a shorted capacitor of polar (Pca21) ZrO2 (001) between Ru(0001) electrodes, 8 cation planes thick, hcp Ru strained to fit the film, abrupt single-domain model, polarization counted from cubic fluorite, polarized from bottom to top, with one O moved from the film's outermost layer into the electrode at the bottom interface, one per 80 Å², neutral cell | r²SCAN+rVV10 (remark: not checked against measurements; the electrode is strained by up to 5.5%) | Bader electron transfer ΔN (defect → bottom-electrode atoms): -0.03 | defect-to-top-electrode electron transfer (Bader, electrode atoms only): 0.03 | moved-O Bader charge: -0.91 e | penetration depth of the moved O into the electrode, measured from its first metal plane: 0.51 Å